Simulation summary

clean p(2×2)-reconstructed Ge(100) surface with asymmetric dimers, reaction Si3H8 → SiH2(SiH3)* + SiH3*, 1.28 nm² supercell
functional: r2SCAN+rVV10
remark: not checked against measurements
reaction energy with the products still adsorbed, referenced to the separated reactants: -2.10 eV

Cu(111) (clean surface), reaction Hf(NMe2)4 → Hf(NMe2)3* + NMe2* (Hf(NMe2)4 = tetrakis(dimethylamido)hafnium) at a full inhibitor layer of butanoic acid (bound by nPrCOOH → C4H7O2* + ½ H2; 6.1 per nm²), less one molecule per cell,, 1.48 nm² supercell
functional: r2SCAN+rVV10
remark: not checked against measurements; a surface atom is drawn up, over an unknown barrier; the inhibitors move aside, over an unknown barrier
reaction energy with the products still adsorbed, referenced to the separated reactants: 2.33 eV

amorphous HfO2 with 6.7 OH per nm², reaction O-H* + Hf(MeCp)2Me2 → O-Hf(MeCp)2Me* + CH4 (Hf(MeCp)2Me2 = dimethylbis(methylcyclopentadienyl)hafnium) at a full inhibitor layer of acetylacetone (enol) (bound by Hacac + OH* → C5H7O2* + H2O; 3.3 per nm²), less one molecule per cell,, 1.19 nm² cell, gas at 10 Pa
functional: transition-state theory on r2SCAN+rVV10
remark: not checked against measurements; a surface atom is drawn up, over an unknown barrier; an unconfirmed saddle; one patch of a glass that a learned potential made; with estimated vibrations
Arrhenius activation energy of the surface reaction starting from the adsorbed state at 250 °C: 1.79 eV
lg(A/s⁻¹) for the forward reaction of the adsorbed reactant, T = 250 °C: 11.3
decadic logarithm of the rate coefficient in s⁻¹ for reaction out of the adsorbed state at 250 °C: -6.0
common logarithm of the rate coefficient for the reverse process (per second) at 250 °C: -10.6
log10 of the reaction probability per surface collision at 250 °C: -18.7

Ru(0001) (clean surface), tricarbonyl(trimethylenemethane)ruthenium adsorbed on a full inhibitor layer of FC6H4NH2 (bound by FC6H4NH2 → C6H5NF* + ½ H2; 2.5 per nm²), less one molecule per cell,, A = 1.57 nm², P = 10 Pa
functional: transition-state theory on rev-vdW-DF2//r2SCAN+rVV10
remark: not checked against measurements; it binds more strongly between the inhibitors; with estimated vibrations
log10 of the equilibrium fractional coverage by the intact molecule at 250 °C, ignoring reactions: -11.8

amorphous SiO2 with 4.1 OH/nm², reaction [C6H5O3P]H* + MoO2Cl2 → [C6H5O3P]MoO2Cl* + HCl at a full inhibitor layer of phenylphosphonic acid (bound by PhPO3H2 + OH* → PC6H6O3* + H2O; 3.4 per nm²), less one molecule per cell,, A = 1.45 nm², P = 10 Pa
functional: transition-state theory on rev-vdW-DF2//r2SCAN+rVV10
remark: not checked against measurements; a chelated product may be lower; one patch of a glass that a learned potential made; the slab has a lower form; with estimated vibrations
log₁₀ of the net reaction rate per surface site (s⁻¹) at 250 °C, side reactions ignored: 0.8
log₁₀ of the net reaction rate per surface site (s⁻¹) at 400 °C, side reactions ignored: 0.4
log₁₀ of the net reaction rate per surface site (s⁻¹) at 550 °C, side reactions ignored: 0.2

W(110) (clean surface), reaction Ru(acac)3 → Ru(acac)2* + acac* (Ru(acac)3 = tris(acetylacetonato)ruthenium), 1.48 nm² supercell
functional: optB88-vdW//r2SCAN+rVV10
remark: r2SCAN+rVV10 missed its lab check on barriers; a higher saddle may lie on the way; a lower path may exist; a structure isn't fully relaxed
saddle-point energy relative to the isolated reactants: -5.39 eV

Pt(111) (clean surface), H2 adsorbed on a full inhibitor layer of acetylacetone (enol) (bound by Hacac → C5H7O2* + ½ H2; 2.4 per nm²), 1.67 nm² supercell
functional: optB88-vdW//r2SCAN+rVV10
remark: r2SCAN+rVV10 missed its lab check on layers' densities and losses
E_ads of the molecule (negative = bound): -0.10 eV

amorphous MoO3 with 4.1 OH per nm² (a model of molybdenum's native oxide), reaction [C5H4N]H* + HfCl4 → [C5H4N]HfCl3* + HCl at a full inhibitor layer of pyridine (bound by pyridine → C5H4N* + H*; 2.0 per nm²), 1.46 nm² cell
functional: rev-vdW-DF2//r2SCAN+rVV10
remark: not checked against measurements; a structure isn't fully relaxed; one patch of a glass that a learned potential made
net reaction energy with reactants and products at infinite separation: -0.12 eV